Task: estimate the r2SCAN+rVV10 result for a-InGaZnO4 with surface OH (rearranged structure) after OH → F exchange at 3.4 sites/nm² (A = 1.16 nm² per surface cell) (remark: one patch of a glass that a learned potential made).
Answer: shift of the vacuum level from the unmodified surface (against the potential deep in the slab) 0.94 eV

Task: estimate the HSE06//r2SCAN+rVV10 result for the initially bare AlN(10-10) surface at HCl coverage of 1.1 nm⁻² (A = 0.93 nm² per surface cell).
Answer: shift of the vacuum level from the unmodified surface (against the potential deep in the slab) 0.60 eV

Task: estimate the RPBE//r2SCAN+rVV10 result for initially bare Si0.5Ge0.5(100), with buckled dimers (p(2×2)), after adsorbing 13.1 F per nm² (A = 1.23 nm² per surface cell) (remark: a rebuilt layer, which a real surface needn't reach; one random arrangement of the alloy; r2SCAN+rVV10 missed its lab check on level shifts).
Answer: shift of the vacuum level from the unmodified surface (against the potential deep in the slab) 1.22 eV

Q: What does HSE06//r2SCAN+rVV10 give for hydroxylated monoclinic HfO2(001), with 7.6 bridging OH per nm², after replacing 3.8 OH per nm² by Br (1.05 nm² cell)?
A: The shift of the vacuum level from the unmodified surface (against the potential deep in the slab) is 1.08 eV.

Q: What does rev-vdW-DF2//r2SCAN+rVV10 give for initially bare α-quartz SiO2(0001), closed by siloxane bridges, after adsorbing 0.7 HBr per nm² (1.44 nm² cell) (remark: a rebuilt layer, which a real surface needn't reach)?
A: The shift of the vacuum level from the unmodified surface (against the potential deep in the slab) is -0.17 eV.

Task: estimate the r2SCAN+rVV10 result for the initially bare rutile SnO2(110) surface at HCl coverage of 4.7 nm⁻² (A = 1.29 nm² per surface cell) (remark: sensitive to the slab's thickness).
Answer: shift of the vacuum level from the unmodified surface (against the potential deep in the slab) 0.01 eV

Q: What does r2SCAN+rVV10 give for HBr-treated TiO2 anatase (101) (bare before treatment, 1.7 HBr/nm² adsorbed) (A = 1.16 nm² per surface cell)?
A: The shift of the vacuum level from the unmodified surface (against the potential deep in the slab) is 0.58 eV.

Task: estimate the RPBE//r2SCAN+rVV10 result for F-adsorbed diamond(100) (θ = 2.0 F/nm², clean starting surface: 2×1, symmetric dimers) (A = 1.01 nm² per surface cell) (remark: r2SCAN+rVV10 missed its lab check on level shifts; r2SCAN+rVV10's magnetism here may be an artefact).
Answer: shift of the vacuum level from the unmodified surface (against the potential deep in the slab) 0.24 eV

Task: estimate the rev-vdW-DF2//r2SCAN+rVV10 result for hydroxylated wurtzite ZnO(0001) with 5.6 bridging OH per nm², after replacing 3.7 OH per nm² by Cl (A = 1.08 nm² per surface cell) (remark: the polar slab has an unscreened field).
Answer: shift of the vacuum level from the unmodified surface (against the potential deep in the slab) 2.21 eV

Q: What does r2SCAN+rVV10 give for Si(111) slab with H surface coverage of 11.7 atoms per square nanometre, built from the bare (2×2) surface with adatoms and rest atoms (A = 1.53 nm² per surface cell) (remark: a rebuilt layer, which a real surface needn't reach; this method missed its lab check on level shifts)?
A: The shift of the vacuum level from the unmodified surface (against the potential deep in the slab) is -0.25 eV.

Task: estimate the RPBE//r2SCAN+rVV10 result for the HF/α-Al2O3(0001) adsorption system (10.2 molecules nm⁻², initially clean surface) (A = 1.37 nm² per surface cell) (remark: a rebuilt layer, which a real surface needn't reach).
Answer: shift of the vacuum level from the unmodified surface (against the potential deep in the slab) 1.34 eV

Q: What does HSE06//r2SCAN+rVV10 give for OH-covered m-ZrO2(-111) with 4.5 nm⁻² bridge-bonded OH, after one-for-one Cl-for-OH exchange of 1.5 OH nm⁻² (A = 1.33 nm² per surface cell)?
A: The shift of the vacuum level from the unmodified surface (against the potential deep in the slab) is 0.58 eV.

Q: What does RPBE//r2SCAN+rVV10 give for a reorganized amorphous Si3N4 surface with NH2 and NH terminations after HCl adsorption to a coverage of 1.7 nm⁻² (A = 1.16 nm² per surface cell) (remark: a rebuilt layer, which a real surface needn't reach; one patch of a glass that a learned potential made)?
A: The shift of the vacuum level from the unmodified surface (against the potential deep in the slab) is 0.52 eV.

Task: estimate the r2SCAN+rVV10 result for initially bare Ge(100), with buckled dimers (p(2×2)), after adsorbing 4.7 HF per nm² (1.28 nm² cell) (remark: a rebuilt layer, which a real surface needn't reach; this method missed its lab check on level shifts).
Answer: shift of the vacuum level from the unmodified surface (against the potential deep in the slab) 0.47 eV

Task: estimate the RPBE//r2SCAN+rVV10 result for a rearranged form of fluorinated β-Ga2O3(010), with terminal F and bridging F, after replacing 4.4 O per nm² by 2 F each (1.37 nm² cell) (remark: a rebuilt layer, which a real surface needn't reach).
Answer: shift of the vacuum level from the unmodified surface (against the potential deep in the slab) 0.22 eV

Q: What does HSE06//r2SCAN+rVV10 give for the hydroxylated (111) surface of MgO bearing 13.1 bridging OH groups per nm², following replacement of 3.3 of these groups per nm² with chlorine (A = 0.92 nm² per surface cell)?
A: The shift of the vacuum level from the unmodified surface (against the potential deep in the slab) is 2.33 eV.